{"compound": "tetragonal HfO2", "system": "+1.6% uniaxial deformation along [110], cell otherwise fixed", "method": "DFT (PBEsol)", "remark": "doubtful: the result may have an error that comes from the set-up or the analysis", "CBM effective mass [m_0]": 0.79}
{"compound": "AgC4N3", "space_group": "Ima2, No. 46", "method": "rev-vdW-DF2", "remark": "doubtful", "CBM effective mass [m_0]": 4.03}
{"compound": "zinc-blende BeS", "space_group": "F-43m, No. 216", "system": "-1.5% equibiaxial strain in (111)", "method": "HSE06 hybrid DFT", "CBM effective mass [m_0]": 0.35}
{"compound": "Ag4ZrTe4", "space_group": "I-42m, No. 121", "method": "r2SCAN meta-GGA", "remark": "doubtful", "CBM effective mass [m_0]": 0.68}
{"compound": "GeClBr", "space_group": "C2/m, No. 12", "system": "at 4 GPa", "method": "GLLB-SC", "CBM effective mass [m_0]": 0.48}
{"compound": "cubic KTaO3", "system": "-1% equibiaxial strain in (110)", "observed": "unstrained KTaO3 (perovskite, Pm-3m): electron mass = 0.8 m_e (density-of-states, Seebeck coefficient)", "method": "r2SCAN-L", "CBM effective mass [m_0]": 0.42}
{"compound": "Pb4H6Cl10Si4", "space_group": "P-1, No. 2", "system": "at 1.5 GPa", "method": "r2SCAN+D3(BJ)", "CBM effective mass [m_0]": 0.62}
{"compound": "Ca2MgTe3", "space_group": "Immm", "method": "DFT (PBEsol)", "remark": "doubtful", "CBM effective mass [m_0]": 0.36}